Simulation summary

r²SCAN+rVV10 run on monoclinic (P21/c) Hf0.5Zr0.5O2 with Ca on 6.25% of the cation sites and Nb on 12.5% of the cation sites, stress-free, one quasi-random Hf13Zr13Nb4Ca2O64 cell finished: Z*(Nb), mean = 6.09 e, Z*(Hf), mean = 5.22 e, Z*(Zr), mean = 5.32 e, Z*(Ca), mean = 2.56 e, Z*(O), mean = -2.60 e
r²SCAN+rVV10 run on Nb,N-codoped monoclinic ZrO2 (P21/c) with Nb on 6.25% of cation sites and N on 3.12% of anion sites, 0 GPa, Zr30Nb2O62N2 quasirandom supercell, single configuration finished: Z*(Nb), mean = 6.02 e, Z*(Zr), mean = 5.34 e, Z*(O), mean = -2.67 e, Z*(N), mean = -3.25 e
r²SCAN+rVV10 run on t-phase HfO2 (space group P42/nmc) with 3.12 cation% Ca and 6.25 cation% Nb, 0 GPa, Hf29Nb2CaO64 quasirandom supercell, single configuration (remark: the tetragonal cell is distorted, and is tetragonal only on average) finished: Z*(Nb), mean = 6.27 e, Z*(Hf), mean = 5.28 e, Z*(Ca), mean = 2.51 e, Z*(O), mean = -2.63 e